Calculated properties

Q: What does DLPNO-CCSD(T)/CBS//B3LYP-D4 plus ωB97M-V/SMD solvation give for the aqueous cleavage of the Si-N bond of SiF3-NH2 (a cluster model of silicon nitride) by acid hydrolysis with H3O⁺ (3 further explicit waters, etchant at 1 mol/L, associative path) (remark: this method missed its lab check; in ωB97M-V/SMD it lies below a neighboring minimum, so is no barrier from that side; probably too high, as the hydronium must stay beside the bond)?
A: The ΔG of TS2 vs. separated reactants (H transfer, 25 °C) is 39.8 kJ/mol.

Task: estimate the ωB97M-V/SMD//B3LYP-D4 result for the cleavage of the Si–N bond of Si(OH)₂-NH in cyclic Si(OH)₂NH(SiH₂NH), a cluster model for silicon nitride, by aqueous OH⁻ (3 extra explicit H2O, [etchant] = 1 M, associative pathway) (remark: this method missed its lab check; in ωB97M-V/SMD it lies below a neighboring minimum, so is no barrier from that side).
Answer: ΔG(TS2, Si–N cleavage + 2 H transfers) vs. separated reactants at 25 °C -4.8 kJ/mol